Simulation summary

| compound | case | functional | remark | result |
|---|---|---|---|---|
| Ru(chd)(CO)3* → Ru(CO)3* + chd* on Ru(10-15) | chd: 1,3-cyclohexadiene | rev-vdW-DF2 | the barrier may be far too high, as the path may not begin at the reactant's lowest pose; it probably has a faster way to split; DFT didn't follow the whole path | zero-point energy correction to the forward activation energy -0.08 eV |
| a regular C-C bond near the interface of SiO2 on the polar faces of 4H-SiC (model 4) | 1.1 Å into the 4H-SiC from interface 1, the Si face, (0001), of 4H-SiC against SiO2, total charge 0, reaction: C-C + H2O → C-OH + H-C | r2SCAN | one path at one site in one model; only H's modes are counted, with one too many at the saddle; not checked against measurements | ZPE correction to the forward barrier (H) -0.015 eV; ΔE_ZPE‡ (forward, D) -0.010 eV; ZPVE correction to the reverse reaction barrier with H 0.007 eV; change in reverse barrier height due to zero-point energy, D case 0.005 eV; zero-point energy contribution to ΔE of reaction, with hydrogen -0.021 eV; ZPE(final state) − ZPE(initial state), D isotope -0.015 eV |
| a Si dangling bond (backed by two Si and one O) near the interface of SiO2 on Si(001) (model 3) | 0.7 Å into the Si from interface 2, total charge +1, reaction: Si-H + H in a bond of the channel → bare Si + H2 | r2SCAN | one path at one site in one model; the H2 is bound to the site; only H's modes are counted; the same calculation in HSE06 missed its lab check | ZPE correction to the forward barrier (H) -0.138 eV; ΔE_ZPE‡ (forward, D) -0.098 eV; ZPVE correction to the reverse reaction barrier with H -0.128 eV; change in reverse barrier height due to zero-point energy, D case -0.090 eV; zero-point energy contribution to ΔE of reaction, with hydrogen -0.011 eV; ZPE(final state) − ZPE(initial state), D isotope -0.008 eV |
| an As dangling bond (backed by three Ga) near the interface of HfO2 on GaAs(110) | 1.2 Å into the GaAs from interface 2, the lower (110) face of GaAs against HfO2, total charge 0, reaction: As• + NH3 → As-NH2 + H | r2SCAN | one path at one site in one model; the released atom ends up bonded, not free; more than one step, with one saddle converged; only H's modes are counted, with one too many at the saddle; not checked against measurements | ZPE correction to the forward barrier (H) -0.160 eV; ΔE_ZPE‡ (forward, D) -0.113 eV; ZPVE correction to the reverse reaction barrier with H -0.006 eV; change in reverse barrier height due to zero-point energy, D case -0.004 eV; zero-point energy contribution to ΔE of reaction, with hydrogen -0.154 eV; ZPE(final state) − ZPE(initial state), D isotope -0.109 eV |
| Si dangling bond with three Si back-bonds in the near-interface region of Si(001) covered by Al2O3 | 0.5 Å into the Si from interface 2, the lower (001) face of Si against Al2O3, total charge 0, reaction: Si-H + H′2 → Si-H′ + HH′ | r2SCAN | one path at one site in one model; only H's modes are counted; the same calculation in HSE06 missed its lab check | ZPE correction to the forward barrier (H) -0.049 eV; ΔE_ZPE‡ (forward, D) -0.035 eV; ZPVE correction to the reverse reaction barrier with H -0.058 eV; change in reverse barrier height due to zero-point energy, D case -0.041 eV; zero-point energy contribution to ΔE of reaction, with hydrogen 0.009 eV; ZPE(final state) − ZPE(initial state), D isotope 0.006 eV |
| pristine Si-O bond near the interface of HfO2/SiO2 on Si-lattice-strained Si0.75Ge0.25(001) | 1.7 Å into the amorphous SiO2 from interface 1, the upper (001) face of Si0.75Ge0.25 against SiO2, total charge 0, reaction: among the atoms of Si-O + H2, a step that breaks Hf-H and H-H and forms O-H and Si-H | r2SCAN | one path at one site in one model; a more direct path may be much lower; only H's modes are counted; not checked against measurements | ZPE correction to the forward barrier (H) 0.025 eV; ΔE_ZPE‡ (forward, D) 0.017 eV; ZPVE correction to the reverse reaction barrier with H -0.132 eV; change in reverse barrier height due to zero-point energy, D case -0.093 eV; zero-point energy contribution to ΔE of reaction, with hydrogen 0.157 eV; ZPE(final state) − ZPE(initial state), D isotope 0.111 eV |
| near-interface oxygen vacancy in the Al2O3/As-terminated In0.5Ga0.5As(001) stack | 2.8 Å into the amorphous Al2O3 from interface 1, the upper As-terminated (001) face of In0.5Ga0.5As against Al2O3, total charge 0, reaction: the O vacancy + H2 → 2 H on its cations | r2SCAN | one path at one site in one model; only H's modes are counted; not checked against measurements | ZPE correction to the forward barrier (H) -0.004 eV; ΔE_ZPE‡ (forward, D) -0.002 eV; ZPVE correction to the reverse reaction barrier with H -0.023 eV; change in reverse barrier height due to zero-point energy, D case -0.016 eV; zero-point energy contribution to ΔE of reaction, with hydrogen 0.019 eV; ZPE(final state) − ZPE(initial state), D isotope 0.013 eV |
| O vacancy near the SiO2/Al0.25Ga0.75N interface, polar faces of Al0.25Ga0.75N | 5.9 Å into the amorphous SiO2 from interface 1, the metal face, (0001), of Al0.25Ga0.75N against SiO2, total charge 0, reaction: among the atoms of Si-Si + a free H atom, a step that forms Si-H | r2SCAN | one path at one site in one model; a more direct path may be much lower; the start was held apart, and is no minimum; a doubtful saddle; no saddle lies above both ends; only H's modes are counted; not checked against measurements | ZPE correction to the forward barrier (H) 0.000 eV; ΔE_ZPE‡ (forward, D) 0.000 eV; ZPVE correction to the reverse reaction barrier with H -0.189 eV; change in reverse barrier height due to zero-point energy, D case -0.134 eV; zero-point energy contribution to ΔE of reaction, with hydrogen 0.189 eV; ZPE(final state) − ZPE(initial state), D isotope 0.134 eV |
| V_O near an interface of the La-doped HfO2/SiO2/Si(001) stack | 0.2 Å into the amorphous HfO2 from interface 2, the first interface of SiO2 with HfO2, total charge +2, reaction: H in the O vacancy + H on a nearby anion → the vacancy + H2 | r2SCAN | one path at one site in one model; an end point may not be fully relaxed; the path dips below its end; the products have a lower arrangement; only H's modes are counted; not checked against measurements | ZPE correction to the forward barrier (H) -0.239 eV; ΔE_ZPE‡ (forward, D) -0.169 eV; ZPVE correction to the reverse reaction barrier with H -0.119 eV; change in reverse barrier height due to zero-point energy, D case -0.084 eV; zero-point energy contribution to ΔE of reaction, with hydrogen -0.120 eV; ZPE(final state) − ZPE(initial state), D isotope -0.085 eV |
| Ge•(Si₂Ge) dangling bond near the relaxed Si0.25Ge0.75(001)/SiO2 boundary | 0.9 Å into the Si0.25Ge0.75 from interface 1, total charge 0, reaction: among the atoms of Ge• + HCl, a step that breaks Cl-H and forms Ge-H and Si-Cl | r2SCAN | one path at one site in one model; a more direct path may be much lower; only one step of a longer route, starting from an intermediate; only H's modes are counted; not checked against measurements | ZPE correction to the forward barrier (H) -0.090 eV; ΔE_ZPE‡ (forward, D) -0.064 eV; ZPVE correction to the reverse reaction barrier with H -0.077 eV; change in reverse barrier height due to zero-point energy, D case -0.055 eV; zero-point energy contribution to ΔE of reaction, with hydrogen -0.013 eV; ZPE(final state) − ZPE(initial state), D isotope -0.009 eV |
| regular Si–O bond, near-interface, SiO2 on Si0.5Ge0.5(001), strained to Si | 0.6 Å into the Si0.5Ge0.5 from interface 1, total charge 0, reaction: Si-O + H2O → Si-OH + H-O | r2SCAN | one path at one site in one model; only H's modes are counted; not checked against measurements | ZPE correction to the forward barrier (H) -0.144 eV; ΔE_ZPE‡ (forward, D) -0.102 eV; ZPVE correction to the reverse reaction barrier with H -0.126 eV; change in reverse barrier height due to zero-point energy, D case -0.089 eV; zero-point energy contribution to ΔE of reaction, with hydrogen -0.018 eV; ZPE(final state) − ZPE(initial state), D isotope -0.013 eV |
| SiO2 on biaxially strained Si0.75Ge0.25(001) (in-plane lattice constant of Si) | Si dangling bond (backed by two Si and one Ge, a model of the Pb1 centre) near the interface, 1.0 Å into the Si0.75Ge0.25 from interface 1, total charge 0, reaction: Si-H → bare Si + H on a nearby anion | r2SCAN | one path at one site in one model; only H's modes are counted, with one too many at the saddle; the same calculation in HSE06 missed its lab check | ZPE correction to the forward barrier (H) 0.061 eV; ΔE_ZPE‡ (forward, D) 0.043 eV; ZPVE correction to the reverse reaction barrier with H -0.028 eV; change in reverse barrier height due to zero-point energy, D case -0.019 eV; zero-point energy contribution to ΔE of reaction, with hydrogen 0.088 eV; ZPE(final state) − ZPE(initial state), D isotope 0.062 eV |